Computed values

B3 AlAs
functional: GGA-PBE
electron effective mass m*: 0.32 m0
observed: electron mass 0.71 m_e (zinc blende, density-of-states)

zincblende CdTe
functional: PBE+SOC
electron effective mass m*: 0.05 m0
observed: electron mass 0.1 m_e (zincblende, 300 K)

TiSi2C3 (space group I-4m2), (001)-plane biaxial strain: +3%, cell clamped out of plane
functional: GLLB-SC
remark: doubtful
electron effective mass m*: 2.09 m0

c-BN, +2.4% strain along the [110] axis, no transverse cell relaxation
functional: GGA-PBEsol
electron effective mass m*: 0.38 m0

3C-SiC, under 5 GPa
functional: SCAN
electron effective mass m*: 0.29 m0
observed: SiC (zincblende, F-43m) at ambient pressure: electron mass 0.31 m_e

SrF2 (space group Fm-3m), at the lattice parameters of HgF2
functional: GGA-PBEsol
electron effective mass m*: 0.51 m0

beta-Li3Sb, under biaxial strain of +1.6% in the (001) plane
functional: MS2
electron effective mass m*: 0.36 m0

AlScYN3 (space group P3m1)
functional: GGA-PBEsol
remark: doubtful: the gap is so narrow that the bands may be inverted
electron effective mass m*: 0.27 m0